Computed values

compound & symmetry & theory & result \\
\hline
tetragonal CoMnTi2 & P4/mmm & DFT-r2SCAN & ε″ (interband, 3 eV) 25; ε″ (interband, 5 eV) 11 \\
La3Ga2Ge2 & C2/m & DFT-r2SCAN & ε″ (interband, 0.5 eV) 33; ε″ (interband, 0.75 eV) 30; ε″ (interband, 1 eV) 23; ε″ (interband, 1.25 eV) 17; ε″ (interband, 1.5 eV) 17; ε″ (interband, 2 eV) 18 \\
hexagonal GaIrSc & P-62m & DFT-r2SCAN & ε″ (interband, 0.5 eV) 81; ε″ (interband, 0.75 eV) 74; ε″ (interband, 1 eV) 48; ε″ (interband, 1.25 eV) 31; ε″ (interband, 1.5 eV) 19; ε″ (interband, 2 eV) 10 \\
Y4AgInO & Cmcm & DFT-r2SCAN & ε″ (interband, 3 eV) 6.9; ε″ (interband, 5 eV) 4.8 \\